With HISS, we obtain for a Ge dangling bond (backed by two Si and one Ge) near the interface of SiO2 on relaxed Si0.75Ge0.25(001) (1.4 Å into the Si0.75Ge0.25 from interface 1, total charge +1, reaction: Ge-H + H in a bond of the channel → bare Ge + H2) (remark: one path at one site in one model; the same calculation in HSE06 missed its lab check) a reverse activation energy of 0.90 eV.

Calculations on the reaction O-H* + O-SiH(NMe2)2* → (O)2SiH(NMe2)* + HNMe2 (later ligand exchange; following O-H* + SiH(NMe2)3 → O-SiH(NMe2)2* + HNMe2; the grafted Si is bonded to one O of the surface) on hydroxylated monoclinic HfO2(-111), with 2.3 terminal OH and 2.3 bridging OH per nm² (1.31 nm² cell) with RPBE//r2SCAN+rVV10 (remark: r2SCAN+rVV10 missed its lab check on barriers; a higher saddle may lie on the way; other bonds change too; the by-product is still bonded) yield a transition-state energy relative to the adsorbed products of 0.22 eV.

Calculations on a regular C-O bond near the SiO$_{2}$/4H-SiC(1$\bar{1}$00) interface (0.4 Å into the amorphous SiO2 from interface 1, total charge 0, reaction: C-O + H2O → C-OH + H-O) with RPBE (remark: one path at one site in one model; may include a change elsewhere in the stack; the products have a lower arrangement; not checked against measurements) yield a reverse activation energy of 1.32 eV.

With r2SCAN+rVV10, we obtain for the reaction SiMe3(NMe2) → SiMe3* + NMe2* (dissociative adsorption) on bare α-quartz SiO2(0001), closed by siloxane bridges (1.44 nm² cell) (remark: this method missed its lab check on barriers; another bond may react more easily; may be largely strain) a reverse activation energy of 0.08 eV.

With HSE, we obtain for a Si dangling bond (backed by two Si and one O) near the interface of Al2O3 on Si(001) (0.6 Å into the Si from interface 2, the lower (001) face of Si against Al2O3, total charge 0, reaction: Si• + NH3 → Si-NH2 + H) (remark: one path at one site in one model; the bonds that change differ from those named; the released atom ends up bonded, not free; not checked against measurements) a reverse activation energy of 1.03 eV.

With r2SCAN+rVV10, we obtain for the etch step HF(g) → F (on 1 Zn) + H (on 1 S), with the surface's Zn-S parted (HF splitting its H-F bond, starting over Zn and S) on bare ZnS(110) (zinc-blende phase) (surface area of 1.22 nm² per cell) (remark: not checked against measurements; the product is barely a minimum) a reverse activation energy of 0.00 eV.

With r²SCAN, we obtain for an O vacancy near the interface of SiO2 on Si0.5Ge0.5(001) strained to Si (0.9 Å into the Si0.5Ge0.5 from interface 1, total charge 0, reaction: Si-Si + HF → Si-F + H-Si) (remark: one path at one site in one model; not checked against measurements) a reverse activation energy of 2.43 eV.

With RPBE, we obtain for an O vacancy near the interface of a SiO$_{2}$ layer on the polar faces of GaN (6.1 Å into the amorphous SiO2 from interface 1, the Ga face, (0001), of GaN against SiO2, total charge 0, reaction: Si-Si + a free H atom → Si• + H-Si, or a bridge of H) (remark: one path at one site in one model; a doubtful saddle; no saddle lies above both ends; not checked against measurements) a reverse activation energy of 1.63 eV.

Calculations on the reaction BH2* → BH* + H* (decomposition of an adsorbed fragment; the group's H moves to a surface Ge atom that is three or more bonds from its site, and its B atom bonds to a surface Ge atom that is two bonds from its site) at the two atoms of one dimer (Ge-BH2 and Ge-H) on otherwise clean Ge(001)-2×1 under −1.5% in-plane strain (A = 2.48 nm² per surface cell) with HSE06-D3(BJ)//r2SCAN+rVV10 (remark: r2SCAN+rVV10 missed its lab check on barriers; a state with two lone dangling bonds may have a lower, spin-polarized form; the surface rearranged as it relaxed) yield a reverse activation energy of 1.49 eV.

With rev-vdW-DF2//r2SCAN+rVV10, we obtain for the etch step (*Ge)2(*SiH)Ge• + IF5(g) → (*Ge)2(*SiH)GeF + IF4(g) (the dangling bond taking F from IF5) on H/Si$_{0.5}$Ge$_{0.5}$(100)-(2×1) at a coverage of one H on each dimer atom (simulation cell of 1.22 nm²) (remark: r2SCAN+rVV10 missed its lab check on barriers; a barrierless path may exist; one random arrangement of the alloy; other bonds change too; semilocal DFT tends to lower or remove radicals' barriers) a transition-state energy relative to the adsorbed products of 2.22 eV and an overall activation barrier including desorption (largest uphill energy difference from any state to a later one) of 1.62 eV.

Calculations on the etch step (*NH)2(*O)SiF + HCl(g) → (*NH)(*O)SiClF + *NH2 (HCl breaking the Si-N back bond) on amorphous Si2N2O with 1.7 NH2, 3.4 OH and 3.4 NH per nm² (at the Si that starts bonded to F at 1.59, O at 1.64, N at 1.69 and N at 1.71 Å, whose 1.71 Å bond breaks, 1.18 nm² cell) with HSE06-D3(BJ)//r2SCAN+rVV10 (remark: r2SCAN+rVV10 missed its lab check on barriers; a higher saddle may lie on the way; its edge-sharing tetrahedra may be unusually reactive; one patch of a glass that a learned potential made; one site of one small amorphous model; the saddle covers only a later part of the step; the saddle covers only part of the step; the surface is metastable, as it has a lower form) yield a reverse activation energy of 0.80 eV.

Calculations on the oxygen vacancy (V_O) close to the interface of ZnO(11$\bar{2}$0) with amorphous Al$_{2}$O$_{3}$ (2.1 Å into the amorphous Al2O3 from interface 1, total charge +2, reaction: H in the O vacancy + H on a nearby anion → the vacancy + H2) with r²SCAN (remark: one path at one site in one model; only one step of a longer route, starting from an intermediate; not checked against measurements) yield a reverse activation energy of 0.41 eV.

Calculations on the reaction BH3(g) + H* → BH2* + H2(g) (exchange with a surface group; the two bonds swap partners) at a surface Si atom on H-covered Si(001)-2×1, with one C atom just under the site (2.36 nm² cell) with ωB97M-V//r2SCAN+rVV10 (remark: not checked against measurements; a barrierless path may exist; a higher saddle may lie on the way; the saddle covers only a later part of the step; the saddle covers only part of the step; the saddle may be that of another motion) yield a barrier for the back reaction of the adsorbed products of 0.12 eV.

With rev-vdW-DF2//r2SCAN+rVV10, we obtain for the reaction O-H* + SnBr4 → O-SnBr3* + HBr (first ligand exchange) on hexagonal wurtzite ZnO(0001) surface hydroxylated with 5.6 bridge-bonded OH per nm² (A = 1.08 nm² per surface cell) (remark: r2SCAN+rVV10 missed its lab check on barriers; a higher saddle may lie on the way; the polar slab has an unscreened field; the saddle covers only a later part of the step; the saddle covers only part of the step; the saddle may be that of another motion) a barrier for the back reaction of the adsorbed products of 0.04 eV.

Calculations on a regular Al-O bond near the interface of amorphous Al$_{2}$O$_{3}$ on SnO(001) (0.4 Å into the amorphous Al2O3 from interface 1, total charge 0, reaction: Al-O + H2 → Al-H + H-O) with HISS (remark: one path at one site in one model; an end point may not be fully relaxed; may include a change elsewhere in the stack; the products have a lower arrangement; not checked against measurements) yield a reverse activation energy of 0.37 eV and a reaction energy of 0.01 eV.

With r2SCAN+rVV10, we obtain for the reaction WF6 → WF5* + F* (dissociative adsorption) on AlN(10$\bar{1}$0) clean surface (A = 0.93 nm² per surface cell) (remark: this method missed its lab check on barriers; a lower path may exist; other bonds change too) a reverse activation energy of 2.81 eV.

Calculations on an As dangling-bond defect (Ga2In back-bonded) in the near-interface region of the Al$_{2}$O$_{3}$/In$_{0.5}$Ga$_{0.5}$As(110) stack (1.1 Å into the In0.5Ga0.5As from interface 2, the lower (110) face of In0.5Ga0.5As against Al2O3, total charge 0, reaction: As-H → bare As + H on a nearby anion) with RPBE (remark: one path at one site in one model; an end point may not be fully relaxed; the climb out of an intermediate well exceeds this barrier; more than one step, with one saddle converged; not checked against measurements) yield a reverse activation energy of 0.63 eV.

With r2SCAN+rVV10, we obtain for the reaction Hf(NMe2)4 → Hf(NMe2)3* + NMe2* (dissociative adsorption) on bare Mo(110) (1.12 nm² cell) (remark: this method missed its lab check on barriers; a higher saddle may lie on the way; the saddle covers only a later part of the step; the saddle covers only part of the step) a reverse activation energy of 0.64 eV.

With rev-vdW-DF2//r2SCAN+rVV10, we obtain for the reaction O-H* + O-SnMe(NMe2)2* → (O)2SnMe(NMe2)* + HNMe2 (later ligand exchange; following O-H* + SnMe(NMe2)3 → O-SnMe(NMe2)2* + HNMe2; the grafted Sn is bonded to one O and one OH of the surface) on hydroxylated rutile SnO$_{2}$(110) at terminal and bridging OH coverages of 4.7 and 4.7 per nm² (A = 1.29 nm² per surface cell) (remark: r2SCAN+rVV10 missed its lab check on barriers; other bonds change too; sensitive to the slab's thickness) a barrier for the back reaction of the adsorbed products of 0.39 eV and an overall barrier height, largest energy difference between any state and a later, higher one, counting desorption of 0.80 eV.

With rev-vdW-DF2//r2SCAN+rVV10, we obtain for the reaction Ta-N-H* + TiCl4 → Ta-N-TiCl3* + HCl (next cycle's ligand exchange; following N-H* + TaCl5 → N-TaCl4* + HCl and then N-TaCl4* + NH3 → N-TaCl3(NH2)* + HCl and then N-TaCl3(NH2)* + NH3 → N-TaCl2(NH2)2* + HCl and then N-TaCl2(NH2)2* + NH3 → N-TaCl(NH2)3* + HCl and then N-TaCl(NH2)3* + NH3 → N-Ta(NH2)4* + HCl; the grafted Ta is bonded to one NH of the surface) on NH$_{2}$/NH-terminated β-Si$_{3}$N$_{4}$(0001) (6.0 and 6.0 nm⁻², respectively) (in-plane supercell area of 1.50 nm²) (remark: r2SCAN+rVV10 missed its lab check on barriers; a higher saddle may lie on the way; the saddle covers only a later part of the step; the saddle covers only part of the step) a transition-state energy relative to the adsorbed products of 0.03 eV.

Calculations on the etch step *GaF2 + *O + HF(g) + H2O(g) → *GaF2-F + *O-H + H2O(g) (HF splitting its H-F bond over GaF2 and O, with H2O as the proton's relay) on fluorinated β-Ga2O3(010), with 2.9 terminal F and 8.7 bridging F per nm² (at a site with one Ga that starts bonded to F at 1.75, F at 1.99, O at 1.87, O at 1.87 and O at 2.05 Å, 1.37 nm² cell) with r2SCAN+rVV10 (remark: not checked against measurements; a barrierless path may exist; a higher saddle may lie on the way; the product is barely a minimum; the surface is metastable, as it has a lower form) yield a transition-state energy relative to the adsorbed products of 0.00 eV.

With rev-vdW-DF2//r2SCAN+rVV10, we obtain for the etch step *Ga + *AsH + HF(g) + NH3(g) → *Ga-F + *AsH-H + NH3(g) (HF splitting its H-F bond over Ga and AsH, with NH3 as the proton's relay) on As-dimer-terminated GaAs(100)-(2×2) with one H per dimer (surface area of 1.28 nm² per cell) (remark: not checked against measurements; a higher saddle may lie on the way; a lower path may exist; the saddle covers only a later part of the step; the saddle covers only part of the step) an E$_{TS}$ − E$_{products}$(ads) of 0.42 eV.

Calculations on vacant O site near the boundary between non-crystalline HfO$_{2}$ and non-crystalline InGaZnO$_{4}$ (5.6 Å into the amorphous HfO2 from interface 2, total charge +2, reaction: H in the O vacancy + H on a nearby anion → the vacancy + H2) with HSE (remark: one path at one site in one model; the H2 is bound to the site; the end is hardly a minimum; only one step of a longer route, starting from an intermediate; not checked against measurements) yield a reverse activation energy of 0.03 eV and a reaction energy of 0.19 eV.

Calculations on a Si dangling bond (backed by three Si, a model of the Pb1 centre) near the interface of SiO$_{2}$/Si(001) interface (model 2) (1.1 Å into the Si from interface 2, total charge +1, reaction: Si-H → H in one of that atom's back bonds) with HSE (remark: one path at one site in one model; this method missed its lab check) yield a reverse activation energy of 0.41 eV.

Calculations on the etch step *GaCl + HF(g) → *GaCl-F + H (on 1 N) (HF splitting its H-F bond) on GaN(0001) with Cl at three quarters of a monolayer relative to the top Ga layer (one Ga at the site coordinated before the step to N at 1.94, 1.95 and 1.97 Å and Cl at 2.17 Å, 1.05 nm² simulation cell) with r2SCAN+rVV10 (remark: not checked against measurements; a barrierless path may exist; a higher saddle may lie on the way; the polar slab has an unscreened field; the saddle covers only a later part of the step; the saddle covers only part of the step) yield a reverse activation energy of 0.57 eV.

With HISS, we obtain for a threefold-coordinated Si atom with one dangling bond and three Si neighbours, near the interface between HfO$_{2}$ and Si(001) (0.7 Å into the Si from interface 2, the lower (001) face of Si against HfO2, total charge 0, reaction: Si• + H2O → Si-OH + H) (remark: one path at one site in one model; the bonds that change differ from those named; the released atom ends up bonded, not free; only one step of a longer route, starting from an intermediate; not checked against measurements) a reverse activation energy of 1.89 eV.

With r2SCAN+rVV10, we obtain for the reaction BH3 → BH2* + H* (dissociative adsorption) on bare cubic TaN(100), distorted (A = 1.54 nm² per surface cell) (remark: this method missed its lab check on barriers; a structure isn't fully relaxed; its electronic state is in doubt; the ideal slab's distortion is peculiar to this cell) a reverse activation energy of 0.01 eV.

Calculations on the etch step (*C)2(*CH)CH + HCl(g) → (*C)2CHCl + *CH2 (HCl breaking the C-C dimer bond) on diamond(100)-(2×1) with each dimer atom capped by one H (simulation cell of 1.01 nm²) with HSE06-D3(BJ)//r2SCAN+rVV10 with a ωB97M-V cluster correction (remark: r2SCAN+rVV10 missed its lab check on barriers; a higher saddle may lie on the way; the saddle covers only a later part of the step; the saddle covers only part of the step) yield a reverse activation energy of 0.70 eV.

Calculations on vacant N site near the boundary between Al$_{2}$O$_{3}$ and Al$_{0.25}$Ga$_{0.75}$N(0001) (4.0 Å into the Al0.25Ga0.75N from interface 1, the Ga face, (0001), of Al0.25Ga0.75N against Al2O3, total charge +1, reaction: the N vacancy + H2 → 2 H on its cations) with HSE (remark: one path at one site in one model; the H2 is bound to the site; not checked against measurements) yield a reverse activation energy of 1.82 eV.

With r2SCAN+rVV10, we obtain for the ligand transfer O* + SF4 → O-SF3* + F*, which hands F to a top Co atom (originally bonded to 5 O) on clean CoO(100) surface (surface area of 1.42 nm² per cell) (remark: not checked against measurements; a higher saddle may lie on the way; includes a rearrangement of the surface) a reverse activation energy of 0.33 eV.

With r2SCAN+rVV10, we obtain for a Ge dangling bond (backed by three Ge) near the interface of HfO2 on Ge(001) (0.7 Å into the Ge from interface 2, the lower (001) face of Ge against HfO2, total charge 0, reaction: among the atoms of Ge• + HCl, a step that breaks Ge-Ge, Hf-O and O-H and forms Ge-H and Hf-Cl) (remark: one path at one site in one model; a more direct path may be much lower; the end is hardly a minimum; the climb out of an intermediate well exceeds this barrier; more than one step, with one saddle converged; the products have a lower arrangement; not checked against measurements) a reverse activation energy of 0.00 eV.

With HSE, we obtain for an N dangling bond bonded to two Si, close to the interface of Si$_{3}$N$_{4}$ on (001) Si (3.0 Å into the amorphous Si3N4 from interface 1, total charge 0, reaction: N-H + H′2 → N-H′ + HH′) (remark: one path at one site in one model; the products have a lower arrangement; not checked against measurements) a reverse activation energy of 1.63 eV and a reaction energy of 0.41 eV.